optB88-vdW gives ordered ScTe0.5Se0.5 [P3m1] a density of states within about 0.4 eV of the Fermi level of 0.603 states/eV per atom.